First-principles data

rev-vdW-DF2//r2SCAN+rVV10 predicts that HfCl4 adsorbed on a full inhibitor layer of CF3COOH (bound by CF3COOH → C2OF3* + O* + ½ H2; 3.4 per nm²), less one molecule per cell, on clean tungsten (110) surface (1.48 nm² periodic slab model) (remark: not checked against measurements) has a molecular adsorption energy (negative if bound) of -1.14 eV. r2SCAN+rVV10 gives MoOF4 adsorbed on amorphous HfO2 with 6.7 OH per 100 Å² of surface (1.19 nm² periodic slab model) (remark: not checked against measurements; includes a rearrangement of the surface; one patch of a glass that a learned potential made; the adsorbed molecule has a nearly broken bond) a molecular adsorption energy (negative if bound) of -2.36 eV.